zinc-blende InP in F-43m, complex formed by O replacing P and O replacing P, charge +1, spin 1/2, about Cs symmetry, nucleus: P with 4 In at 2.55 to 2.62 Å, 2.62 Å from the atom with the most spin, mean of 2 alike by DD-PBE0 on HSE06 geometries (remark: this charge is never the stable one; the isotropic part lacks core polarization) -> ³¹P isotropic hyperfine interaction a_iso 143 MHz, ³¹P dipolar HFC A_dip (A∥ = A_iso + 2A_dip) 36.4 MHz
zinc-blende GaP, Cr replacing Ga, charge 0, spin 3/2, about C3v symmetry, nucleus: P with 4 Ga at 2.36 to 2.37 Å, 5.93 Å from the atom with the most spin, mean of 6 alike by PBEsol on HSE06 geometries (remark: the isotropic part lacks core polarization; in a test radical the isotropic part was over 25% off the all-electron value) -> ³¹P isotropic hyperfine interaction a_iso 0.02 MHz, ³¹P dipolar HFC A_dip (A∥ = A_iso + 2A_dip) -1.26 MHz